rev-vdW-DF2 gives TiWN2 (P3m1, No. 156) an electronic DOS in a window of about ±0.4 eV centered on the Fermi energy of 0.578 states/eV per atom. vdW-DF3-opt1 gives ordered Na0.5Li0.5S (I-4m2, No. 119) (remark: doubtful) a harmonic mean of the directional hole effective masses of 0.922 m0. PBEsol predicts that a neutral molybdenum-on-palladium antisite (next to 2 Mg, 2 Mo and 8 Pd) in MgMoPd6 (P4/mmm, No. 123) (32-atom cell, from the pure elements) has a formation energy E_f of 0.91 eV. HSE06 predicts that the (11-20) surface of BaVF6 (R-3m) (3.7 Å film) has a calculated E_gap of 3.33 eV. HSE06 predicts that the (100) surface of TaNb6 (I4/mmm) (6.5 Å film) (remark: doubtful: the cells may differ in a second way, such as a distortion that only some of them made, so their differences needn't come from the stated change) has an electronic DOS in a window of about ±0.2 eV centered on the Fermi energy of 0.908 states/eV per atom. AM05 gives gold on the hafnium site in cotunnite HfO2 (1 in 8) (remark: doubtful: it includes the strain energy of another functional's geometry) a substitutional energy of 12.53 eV. PBEsol gives a (110) slab of FeCoNi (P4/mmm, No. 123) (3.5 Å film) a magnetic moment per atom of 1.79 μB/atom. GFN1-xTB (tight binding) predicts that NbMo3SSe7 (P3m1) (remark: doubtful: it relaxed to a cell whose proportions differ from the given one's by over 8%) has an electronic DOS in a window of about ±0.4 eV centered on the Fermi energy of 0.264 states/eV per atom. HSE06+D3 gives SnPtO4 (C2/m) a calculated E_gap of 3.86 eV. HSE06 predicts that a slab cut parallel to the (100) plane of Zr2Ni2Sb (about 10 Å thick (on the ordered crystal's own axes), with Au for the outermost Ni) has a work function φ of 4.15 eV. HSE06 gives magnesium on the lithium site in LiBaOH (P4/nmm, No. 129) (1 in 8) a calculated widest band gap in the vicinity of the Fermi level of 3.349 eV and a calculated electronic gap between occupied and empty levels of 0.000 eV. BEEF-vdW gives Ti2InN (R3m, No. 160) an electronic DOS in a window of about ±0.4 eV centered on the Fermi energy of 0.544 states/eV per atom.